Calculated properties

| Crystal | Case | Method | Remark | Energy relative to C on the surface [eV] |
|---|---|---|---|---|
| atomic carbon occupying a subsurface interstice of cobalt/silicon-terminated CoSi(100) | C: 1.3 at./nm², strongest-binding site 2.15–4.3 Å deep | rev-vdW-DF2 | this method missed its lab check on pure metals | 2.10 |